Computed values

We ran LAK + Boltzmann transport with a constant mean free path on HfPtAl (space group P-62m, No. 189) (r2SCAN-optimized geometry) (remark: the same calculation in r2SCAN missed its lab check; so anisotropic that a polycrystal's value can lie far from the mean) and found that its apparent Hall density at T = 295 K based on the magnitude of the average R_H is 1.28 ×10²² cm⁻³ and its Hall mobility μ_H at 295 K per nanometer of mean free path is 3.08 cm²/Vs.

We ran PBEsol + Boltzmann transport with a constant mean free path on YPdGe (space group Imm2, No. 44) (structure optimized with r2SCAN, axes chosen so that b > c > a) (remark: the same calculation in r2SCAN missed its lab check; so anisotropic that a polycrystal's value can lie far from the mean) and found that its apparent Hall density at T = 295 K based on the magnitude of the average R_H is 1.34 ×10²² cm⁻³ and its Hall mobility μ_H at 295 K per nanometer of mean free path is 1.74 cm²/Vs.

When B2 ScAl (space group Pm-3m, No. 221) (r2SCAN-optimized geometry) is calculated with LAK + Boltzmann transport with a constant mean free path (remark: the same calculation in r2SCAN missed its lab check), the apparent Hall density at T = 295 K based on the magnitude of the average R_H is 10.5 ×10²² cm⁻³ and the Hall mobility μ_H at 295 K per nanometer of mean free path is 0.295 cm²/Vs.

We ran PBEsol + Boltzmann transport with a constant mean free path on alpha-ditantalum carbide (space group P-3m1, No. 164) (r2SCAN-optimized geometry) (remark: the same calculation in r2SCAN missed its lab check) and found that its apparent Hall density at T = 295 K based on the magnitude of the average R_H is 0.415 ×10²² cm⁻³ and its Hall mobility μ_H at 295 K per nanometer of mean free path is 6.50 cm²/Vs.

We ran LAK + Boltzmann transport with a constant mean free path on Ba3Cd2As4 (space group C2/m, No. 12) (structure optimized with r2SCAN, axes chosen so that a > c > b) (remark: the same calculation in r2SCAN missed its lab check; without dispersion, so weakly bound layers or chains may lie too far apart; its Fermi surface is small, so slight doping could change this greatly; it has a gap, or nearly one, in some functional, so may be no metal; so anisotropic that a polycrystal's value can lie far from the mean) and found that its apparent Hall density at T = 295 K based on the magnitude of the average R_H is 0.0140 ×10²² cm⁻³ and its Hall mobility μ_H at 295 K per nanometer of mean free path is 6.64 cm²/Vs.

We ran PBEsol + Boltzmann transport with a constant mean free path on SrPdIn4 (space group Cmcm, No. 63) (structure optimized with r2SCAN, axes chosen so that b > c > a) (remark: the same calculation in r2SCAN missed its lab check) and found that its apparent Hall density at T = 295 K based on the magnitude of the average R_H is 6.25 ×10²² cm⁻³ and its Hall mobility μ_H at 295 K per nanometer of mean free path is 0.601 cm²/Vs.

We ran LAK + Boltzmann transport with a constant mean free path on Li2PdH2 (space group I4/mmm, No. 139) (r2SCAN-optimized geometry) (remark: the same calculation in r2SCAN missed its lab check; so anisotropic that a polycrystal's value can lie far from the mean) and found that its apparent Hall density at T = 295 K based on the magnitude of the average R_H is 0.845 ×10²² cm⁻³ and its Hall mobility μ_H at 295 K per nanometer of mean free path is 1.80 cm²/Vs.

When Pd5AgP (space group P4/mmm, No. 123) (r2SCAN-optimized geometry) is calculated with LAK + Boltzmann transport with a constant mean free path (remark: the same calculation in r2SCAN missed its lab check), the apparent Hall density at T = 295 K based on the magnitude of the average R_H is 3.72 ×10²² cm⁻³ and the Hall mobility μ_H at 295 K per nanometer of mean free path is 1.23 cm²/Vs.

When Y3Cu4Sn4 (space group Immm) (r2SCAN structure, axes a < b < c) is calculated with PBEsol + Boltzmann transport with a constant mean free path (remark: the same calculation in r2SCAN missed its lab check; so anisotropic that a polycrystal's value can lie far from the mean), the apparent Hall density at T = 295 K based on the magnitude of the average R_H is 0.669 ×10²² cm⁻³ and the Hall mobility μ_H at 295 K per nanometer of mean free path is 2.83 cm²/Vs.

When LiIrGa2 (space group Fm-3m) (r2SCAN structure) is calculated with PBEsol + Boltzmann transport with a constant mean free path (remark: the same calculation in r2SCAN missed its lab check), the apparent Hall density at T = 295 K based on the magnitude of the average R_H is 22.4 ×10²² cm⁻³ and the Hall mobility μ_H at 295 K per nanometer of mean free path is 0.345 cm²/Vs.

We ran LAK + Boltzmann transport with a constant mean free path on LuSi (space group Cmcm) (r2SCAN structure, axes c < a < b) (remark: the same calculation in r2SCAN missed its lab check; so anisotropic that a polycrystal's value can lie far from the mean) and found that its apparent Hall density at T = 295 K based on the magnitude of the average R_H is 10.3 ×10²² cm⁻³ and its Hall mobility μ_H at 295 K per nanometer of mean free path is 0.378 cm²/Vs.

We ran HSE06 + Boltzmann transport with a constant mean free path on Zr5SiSb3 (space group P6_3/mcm, No. 193) (r2SCAN-optimized geometry) (remark: the same calculation in r2SCAN missed its lab check) and found that its apparent Hall density at T = 295 K based on the magnitude of the average R_H is 0.367 ×10²² cm⁻³ and its Hall mobility μ_H at 295 K per nanometer of mean free path is 5.93 cm²/Vs.

When α-RhBi2 (at the r2SCAN equilibrium geometry, lattice constants ordered b < a < c) is calculated with LAK + Boltzmann transport with a constant mean free path (remark: the same calculation in r2SCAN missed its lab check; so anisotropic that a polycrystal's value can lie far from the mean), the apparent Hall density at T = 295 K based on the magnitude of the average R_H is 0.507 ×10²² cm⁻³ and the Hall mobility μ_H at 295 K per nanometer of mean free path is 1.84 cm²/Vs.

When copper (space group Fm-3m, No. 225) (r2SCAN-optimized geometry) is calculated with LAK + Boltzmann transport with a constant mean free path (remark: the same calculation in r2SCAN missed its lab check), the apparent Hall density at T = 295 K based on the magnitude of the average R_H is 17.8 ×10²² cm⁻³ and the Hall mobility μ_H at 295 K per nanometer of mean free path is 0.532 cm²/Vs.

When half-Heusler MgNiSb (space group F-43m, No. 216) (r2SCAN-optimized geometry) is calculated with r2SCAN + SOC + Boltzmann transport with a constant mean free path (remark: the same calculation in r2SCAN missed its lab check), the apparent Hall density at T = 295 K based on the magnitude of the average R_H is 2.73 ×10²² cm⁻³ and the Hall mobility μ_H at 295 K per nanometer of mean free path is 2.14 cm²/Vs.

We ran PBEsol + Boltzmann transport with a constant mean free path on L21 Cu2ZrAl (r2SCAN-optimized geometry) (remark: the same calculation in r2SCAN missed its lab check) and found that its apparent Hall density at T = 295 K based on the magnitude of the average R_H is 3.08 ×10²² cm⁻³ and its Hall mobility μ_H at 295 K per nanometer of mean free path is 1.66 cm²/Vs.

When C15 Al2Ca (space group Fd-3m) (r2SCAN structure) is calculated with HSE06 + Boltzmann transport with a constant mean free path (remark: the same calculation in r2SCAN missed its lab check), the apparent Hall density at T = 295 K based on the magnitude of the average R_H is 2.06 ×10²² cm⁻³ and the Hall mobility μ_H at 295 K per nanometer of mean free path is 2.64 cm²/Vs.

We ran PBEsol + Boltzmann transport with a constant mean free path on La6Pd13Zn4 (space group Im-3m, No. 229) (r2SCAN-optimized geometry) (remark: the same calculation in r2SCAN missed its lab check) and found that its apparent Hall density at T = 295 K based on the magnitude of the average R_H is 1.57 ×10²² cm⁻³ and its Hall mobility μ_H at 295 K per nanometer of mean free path is 1.40 cm²/Vs.

We ran HSE06 + Boltzmann transport with a constant mean free path on Lu4PdGa12 (space group Im-3m, No. 229) (r2SCAN-optimized geometry) (remark: the same calculation in r2SCAN missed its lab check) and found that its apparent Hall density at T = 295 K based on the magnitude of the average R_H is 4.95 ×10²² cm⁻³ and its Hall mobility μ_H at 295 K per nanometer of mean free path is 0.428 cm²/Vs.

When Hf2Ag (space group I4/mmm, No. 139) (r2SCAN-optimized geometry) is calculated with PBEsol + Boltzmann transport with a constant mean free path (remark: the same calculation in r2SCAN missed its lab check), the apparent Hall density at T = 295 K based on the magnitude of the average R_H is 1.74 ×10²² cm⁻³ and the Hall mobility μ_H at 295 K per nanometer of mean free path is 1.84 cm²/Vs.

We ran HSE06 + Boltzmann transport with a constant mean free path on TiIrSi (space group Pnma) (r2SCAN structure, axes b < a < c) (remark: the same calculation in r2SCAN missed its lab check) and found that its apparent Hall density at T = 295 K based on the magnitude of the average R_H is 8.48 ×10²² cm⁻³ and its Hall mobility μ_H at 295 K per nanometer of mean free path is 0.403 cm²/Vs.

When sudburyite (palladium monoantimonide) (space group P6_3/mmc, No. 194) (r2SCAN-optimized geometry) is calculated with PBEsol + Boltzmann transport with a constant mean free path (remark: the same calculation in r2SCAN missed its lab check), the apparent Hall density at T = 295 K based on the magnitude of the average R_H is 6.07 ×10²² cm⁻³ and the Hall mobility μ_H at 295 K per nanometer of mean free path is 1.01 cm²/Vs.

When Rh3Pb2S2 (space group R-3m, No. 166) (r2SCAN-optimized geometry) is calculated with HSE06 + Boltzmann transport with a constant mean free path (remark: the same calculation in r2SCAN missed its lab check), the apparent Hall density at T = 295 K based on the magnitude of the average R_H is 3.02 ×10²² cm⁻³ and the Hall mobility μ_H at 295 K per nanometer of mean free path is 0.818 cm²/Vs.

When SrHg2Sn2 (space group C2/m, No. 12) (structure optimized with r2SCAN, axes chosen so that a > c > b) is calculated with PBEsol + Boltzmann transport with a constant mean free path (remark: the same calculation in r2SCAN missed its lab check), the apparent Hall density at T = 295 K based on the magnitude of the average R_H is 1.16 ×10²² cm⁻³ and the Hall mobility μ_H at 295 K per nanometer of mean free path is 1.41 cm²/Vs.

We ran r2SCAN + Boltzmann transport with a constant mean free path on LuPdAl (space group P-62m) (r2SCAN structure) (remark: this method missed its lab check; the bands' parts of the mean Hall coefficient nearly cancel, so unequal scattering could change even its sign; so anisotropic that a polycrystal's value can lie far from the mean) and found that its apparent Hall density at T = 295 K based on the magnitude of the average R_H is 9.92 ×10²² cm⁻³ and its Hall mobility μ_H at 295 K per nanometer of mean free path is 0.508 cm²/Vs.

We ran HSE06 + Boltzmann transport with a constant mean free path on Li4Ba3Sn8 (space group C2/m, No. 12) (structure optimized with r2SCAN, axes chosen so that a > c > b) (remark: the same calculation in r2SCAN missed its lab check; so anisotropic that a polycrystal's value can lie far from the mean) and found that its apparent Hall density at T = 295 K based on the magnitude of the average R_H is 0.126 ×10²² cm⁻³ and its Hall mobility μ_H at 295 K per nanometer of mean free path is 4.84 cm²/Vs.

When La4C2Br5 (space group Immm) (r2SCAN structure, axes a < b < c) is calculated with PBEsol + Boltzmann transport with a constant mean free path (remark: the same calculation in r2SCAN missed its lab check; without dispersion, so weakly bound layers or chains may lie too far apart; may not be converged; so anisotropic that a polycrystal's value can lie far from the mean; numerically unsure, as it hardly conducts in one direction), the apparent Hall density at T = 295 K based on the magnitude of the average R_H is 0.896 ×10²² cm⁻³.

When Au2Al (space group Pnma, No. 62) (at the r2SCAN equilibrium geometry, lattice constants ordered b < a < c) is calculated with LAK + Boltzmann transport with a constant mean free path (remark: the same calculation in r2SCAN missed its lab check), the apparent Hall density at T = 295 K based on the magnitude of the average R_H is 2.25 ×10²² cm⁻³ and the Hall mobility μ_H at 295 K per nanometer of mean free path is 1.83 cm²/Vs.

We ran r2SCAN + SOC + Boltzmann transport with a constant mean free path on Hf2PdSb3 (space group P-4m2, No. 115) (r2SCAN-optimized geometry) (remark: the same calculation in r2SCAN missed its lab check; so anisotropic that a polycrystal's value can lie far from the mean) and found that its apparent Hall density at T = 295 K based on the magnitude of the average R_H is 1.30 ×10²² cm⁻³ and its Hall mobility μ_H at 295 K per nanometer of mean free path is 2.26 cm²/Vs.

When RbGa7 (space group R-3m, No. 166) (r2SCAN-optimized geometry) is calculated with r2SCAN + Boltzmann transport with a constant mean free path (remark: this method missed its lab check; so anisotropic that a polycrystal's value can lie far from the mean), the apparent Hall density at T = 295 K based on the magnitude of the average R_H is 0.114 ×10²² cm⁻³ and the Hall mobility μ_H at 295 K per nanometer of mean free path is 11.1 cm²/Vs.

When LuPtGe (space group Pnma) (r2SCAN structure, axes b < a < c) is calculated with HSE06 + Boltzmann transport with a constant mean free path (remark: the same calculation in r2SCAN missed its lab check; so anisotropic that a polycrystal's value can lie far from the mean), the apparent Hall density at T = 295 K based on the magnitude of the average R_H is 2.64 ×10²² cm⁻³ and the Hall mobility μ_H at 295 K per nanometer of mean free path is 1.35 cm²/Vs.

When ZrBe2 (space group P6/mmm) (r2SCAN structure) is calculated with r2SCAN + SOC + Boltzmann transport with a constant mean free path (remark: the same calculation in r2SCAN missed its lab check; the lattice has imaginary phonons at 295 K in one or more functionals), the apparent Hall density at T = 295 K based on the magnitude of the average R_H is 4.32 ×10²² cm⁻³ and the Hall mobility μ_H at 295 K per nanometer of mean free path is 1.48 cm²/Vs.